MgZr$_3$Mn$_2$ in P4/mmm, #123; DFT (r2SCAN); shear elastic modulus 42.6 GPa; elastic modulus 107 GPa; Poisson's ratio 0.26; density 5.54 g cm⁻³; bulk modulus −V(∂P/∂V) 73.5 GPa; universal anisotropy 0.91
C$_3$H$_5$N$_2$NaO$_4$S in P2$_1$/c, #14; r2SCAN+rVV10; shear elastic modulus 12.6 GPa; elastic modulus 32.3 GPa; Poisson's ratio 0.28; density 1.96 g cm⁻³; bulk modulus −V(∂P/∂V) 22.9 GPa; universal anisotropy 2.1
Ni2IrPt2 in R-3m; DFT (r2SCAN); shear elastic modulus 93.4 GPa; elastic modulus 250 GPa; Poisson's ratio 0.34; density 17.2 g cm⁻³; bulk modulus −V(∂P/∂V) 258 GPa; universal anisotropy 0.63
Y6C2Te3S in C2/m; DFT (r2SCAN); shear elastic modulus 58.1 GPa; elastic modulus 142 GPa; Poisson's ratio 0.22; density 5.78 g cm⁻³; bulk modulus −V(∂P/∂V) 85.8 GPa; universal anisotropy 0.24